Simulation summary

r²SCAN run on tetragonal Zr2La2O5Te2 (I4/mmm), at 6 GPa finished: mean atomic volume = 19.3 Å³/atom
r2SCAN+D3(BJ) run on tetragonal Mg5STe4 (I-4m2) finished: mean atomic volume = 30.6 Å³/atom
HSE06 run on stannite CuZn2InS4 (I-42m) finished: mean atomic volume = 20.7 Å³/atom
SevenNet-l3i5+D3(BJ) (machine-learned potential) run on triclinic AsOF (P-1), at 2 GPa finished: mean atomic volume = 14.0 Å³/atom